First-principles data

| crystal | space group | functional | energy of formation [eV per atom] |
|---|---|---|---|
| LuTaO$_{4}$ | P2$_{1}$ | GGA-PBE | -3.17 |